DFT results

Task: estimate the DFT-PBEsol result for Al₆Co₇ [#139] (remark: the magnetic order is undecided).
Answer: magnetic moment per atom 0.0 μB/atom

Q: What does DFT-r2SCAN give for Cr2GeC MAX phase [P63/mmc]?
A: The formation energy is 0.0 eV per atom.